Calculations on a Ga atom (with a share of the trapped electrons; neighbours O at 1.88, 1.93, 2.01 and 2.31 Å; nearest metal Ga at 2.45 Å; 2.81 Å from the defect) at an O vacancy holding one H (charge -1; as H on metal; the missing O was bonded to 2 In and 2 Ga; nearest metals Ga at 2.3 Å, In at 2.3 Å, Ga at 2.5 Å, In at 2.7 Å and Ga at 2.8 Å) in a-In-Ga-O (cation ratio In:Ga = 1:1) with LAK on r2SCAN geometries (remark: such values missed their lab check; a learned potential made the glass; it may ionize in a larger cell; metals trap two of the electrons, and in HSE06 such forms are almost never as stable as charge +1; the sign means little, as η is near 1) yield a ⁷¹Ga quadrupole coupling C_Q (eQV_zz/h) of -24.2 MHz and an EFG asymmetry parameter η of 0.85. Calculations on a vanadium substitutional on Y in cubic yttrium(III) oxide (space group Ia-3, #206) (6-coordinate Y site, mean Y–O bond length 2.28 Å, spin-only moments 1 μB (charge +1) and 2 μB (charge 0)) with HSE06 (remark: the host also self-traps holes; such values missed their lab check) yield a PL FWHM (0 K, hole capture, initial charge 0) of 0.60 eV. With HSE06 on r2SCAN geometries, we obtain for an O atom (bonded to 1 In, 1 Ga and 2 Zn; 2.54 Å from the defect) at an O vacancy holding one H (charge -1; as H on metal; the missing O was bonded to 1 In, 1 Ga and 1 Zn; nearest metals Ga at 1.8 Å, Zn at 2.1 Å, In at 2.6 Å, Zn at 3.0 Å and Ga at 3.2 Å) in amorphous In-Ga-Zn-O (In:Ga:Zn = 1:2:1) (remark: such values missed their lab check; a learned potential made the glass; it may ionize in a larger cell; metals trap two of the electrons, and in HSE06 such forms are almost never as stable as charge +1; the sign means little, as η is near 1) a nuclear quadrupole coupling constant C_Q of ¹⁷O of -3.57 MHz. Calculations on vacancy-mediated Cu diffusion in iridium monosilicide (space group Pnma, #62) (at an Ir lattice site with a paired Ir vacancy, cell axes ordered b < a < c, rich limits bounded by the pure elements or by spontaneously forming vacancies, no competing compounds included) with RPBE on r2SCAN geometries (remark: the same calculation in r2SCAN missed its lab check; an upper bound; diffusion in real samples may be far faster) yield an activation energy for diffusion including vacancy formation in the iridium-rich limit of 4.42 eV and an activation energy for diffusion including vacancy formation in the silicon-rich limit of 3.10 eV. Calculations on one CO2 molecule in As2Se3 with an amorphous structure (solute at rest in its lowest-energy site in one amorphous cell, centred 2.54 Å from the nearest atom of the solute-free host, minimum solute–host separation r(O–As) = 2.93 Å) with r2SCAN+rVV10 (remark: a learned potential made the glass) yield a highest harmonic frequency of the guest (host atoms fixed) of 2390 cm^-1, a 2nd highest harmonic eigenfrequency of the guest with the glass immobilised of 1350 cm^-1, an ω_harm of the guest (3rd highest mode, fixed host) of 600 cm^-1, a 4th highest guest harmonic frequency in the frozen-host approximation of 580 cm^-1, a 5th highest guest harmonic frequency in the frozen-host approximation of 150 cm^-1 and a 6th highest guest harmonic frequency in the frozen-host approximation of 130 cm^-1. Calculations on the loss of one H atom from adsorbed CH3CH2I to the Ru(0001) surface, leaving CH2CH2I* and H*, at a PF3 precoverage of 2.9 per nm² (lateral cell area: 1.02 nm²) with harmonic transition-state theory on r2SCAN+rVV10//rev-vdW-DF2 (remark: the same calculation in rev-vdW-DF2 missed its lab check on clean surfaces' barriers; any barrier to entering the layer is left out) yield a log10 of the reactive sticking coefficient at 300 °C, neglecting site blocking by the layer of 0.0. Calculations on the loss of one H atom from adsorbed H2O to the Mo(321) surface, leaving OH* and H*, at a CH2CHCH2 precoverage of 2.7 per nm² (lateral cell area: 1.11 nm²) with r2SCAN+rVV10//rev-vdW-DF2 (remark: the same calculation in rev-vdW-DF2 missed its lab check on clean surfaces' barriers) yield an activation energy of the reverse reaction from the separately adsorbed products of 2.12 eV and a TS energy shift, covered minus clean surface, gas-referenced of 0.18 eV. Calculations on CH3CH2CH* dissociation to CH3CH2C* + H* at the (100) surface of iridium with harmonic transition-state theory on r2SCAN+rVV10//rev-vdW-DF2 (remark: the same calculation in rev-vdW-DF2 missed its lab check on barriers) yield a lg(k_fwd/s⁻¹) at 200 °C of 13.0, a lg(k_fwd/s⁻¹) at 300 °C of 13.1, a lg(k_fwd/s⁻¹) at 400 °C of 13.1 and a 300 °C reverse rate constant per site at unit coverages, log10(k/s⁻¹) of 3.5. With r2SCAN+rVV10, we obtain for the 6-cation-layer CeO2(100) slab (fluorite, Fm-3m) in vacuum (peroxide-type oxygen adsorption on both sides, 1 O per side per 29 Å² cell) (remark: not checked against measurements) an average bond length of 2-fold coordinated surface O of 2.14 angstrom, an average Bader charge on surface O atoms bonded to 2 cations of -1.08 e, an average bond length of 4-fold coordinated surface O of 2.36 angstrom, an average Bader charge on surface O atoms bonded to 4 cations of -1.22 e, a surface peroxide O mean bond length, 2-fold cation coordination of 2.39 angstrom and an average net Bader charge of peroxide oxygen bonded to 2 cations at the surface of -0.59 e. Calculations on Ni(CH2CHCH2)2 adsorbed on Al/Ni-terminated NiAl(110) precovered with 2.1 CH3CH(CH2)CH3 per nm² (0.94 nm² cell) with rev-vdW-DF2 yield a net Bader charge of the adsorbate of -1.18 e, a ΔΦ_ads of -0.79 eV and a highest harmonic wavenumber of the adsorbate of 3124 cm^-1. Calculations on W-O bond breaking by HF(aq) in WO3 modeled as a WO2(OH)-OWO2OH cluster (2 extra explicit H2O, [etchant] = 1 M, incoming ligand coordinates to the metal first) with ωB97M-V/SMD//B3LYP-D4 (remark: this method missed its lab check; no saddle was found, so a constrained structure stands in for it; includes the metal's uptake of water; the metal may hold too few waters; forms with a further bridge, which can be much lower, were left out) yield a free energy of the third transition state (W-O bond breaking) with respect to the isolated reactants at 25 °C of 2.4 kJ mol⁻¹. With rev-vdW-DF2, we obtain for IrF6_ad on the IrAl(110) facet terminated by both Al and Ir and already bearing C2H5 at a surface density of 3.9 nm⁻² (lateral cell area: 1.02 nm²) (remark: this method missed its lab check on clean surfaces) an energy of adsorption (negative = exothermic) of -4.78 eV.